Computed values

| Crystal | Symmetry | Functional | Result |
|---|---|---|---|
| Ca3S8ScY3 | R-3m, #166 | r2SCAN | unscreened Drude ħω_p 3.30 eV; lowest principal unscreened plasma frequency 3.06 eV; lowest plasmon energy 1.56 eV; width of the transparency window above the plasmon 1.99 eV; solar absorptance of an opaque sample 66 %; visible transmittance T_vis at a film thickness of 10 nm 92 % |
| Zr4ZnSi | P4/mcc | r2SCAN | unscreened Drude ħω_p 3.28 eV; lowest principal unscreened plasma frequency 2.89 eV; lowest plasmon energy 16.58 eV; negative of the ratio of the real to the imaginary part of the permittivity at 633 nm 0.13; solar absorptance of an opaque sample 41 %; visible transmittance T_vis at a film thickness of 10 nm 25 % |
| CrRu2Sb | Fm-3m, #225 | r2SCAN | unscreened Drude ħω_p 2.66 eV; lowest plasmon energy 9.11 eV; solar absorptance of an opaque sample 48 %; visible transmittance T_vis at a film thickness of 10 nm 16 %; mean imaginary part of the interband dielectric function from 800 to 2500 nm 18 |
| Ca6IrPtSr2 | Fm-3m, #225 | r2SCAN | unscreened Drude ħω_p 3.39 eV; lowest plasmon energy 5.62 eV; negative of the ratio of the real to the imaginary part of the permittivity at 633 nm 0.40; solar absorptance of an opaque sample 42 %; visible transmittance T_vis at a film thickness of 10 nm 45 %; mean imaginary part of the interband dielectric function from 800 to 2500 nm 26 |